rev-vdW-DF2 predicts that the coincidence interface of Si-terminated CoSi2(111) with two sheets of graphene (matched at 3:7 surface cells, rotated by 10.9°, graphene strained by 0.1% and 0.1%) (remark: not checked against measurements; an idealized interface) has a work of separation for cleavage within the CoSi₂, with its interfacial layer left attached of 3.23 J/m².
RPBE predicts that the coincidence interface of Si-terminated CoSi2(111) with Ti(0001) (matched at 7:12 surface cells, rotated by 10.9°, Ti strained by -2.2% and -2.2%) (remark: not checked against measurements; an idealized interface; the partner has distorted; the interface was relaxed in a higher electronic state; its electronic or magnetic state is unsure) has a work of separation for cleavage within the CoSi₂, with its interfacial layer left attached of 2.66 J/m².
RPBE predicts that the coincidence interface of Si-terminated CoSi2(111) with N-terminated WC-type TaN(0001) (matched at 7:12 surface cells, rotated by 10.9°, TaN strained by -2.2% and -2.2%) (remark: not checked against measurements; an idealized interface; its electronic or magnetic state is unsure; a lower structure may exist; the clean interface may be only metastable) has a work of separation for cleavage within the CoSi₂, with its interfacial layer left attached of 2.41 J/m².